Calculated properties

## ScAuSi (#187)
r2SCAN+rVV10 results
ρ: 8.54 g/cm3
E_compound − E_competing phases: -59 meV per atom
cohesion energy: 5.09 eV/atom
density of states at the Fermi energy: 0.12 per eV per atom

## Ho4OsTe (#11)
r2SCAN+rVV10 results
ρ: 10.53 g/cm3
E_compound − E_competing phases: 52 meV per atom
density of states at the Fermi energy: 0.80 per eV per atom

## HfNb3C4 (#166)
r2SCAN results
ρ: 9.10 g/cm3
E_compound − E_competing phases: 4 meV per atom
cohesion energy: 7.77 eV/atom
density of states at the Fermi energy: 0.32 per eV per atom

## Sc5BS4 (#87)
r2SCAN results
ρ: 3.50 g/cm3
E_compound − E_competing phases: 14 meV per atom
cohesion energy: 5.68 eV/atom
density of states at the Fermi energy: 0.31 per eV per atom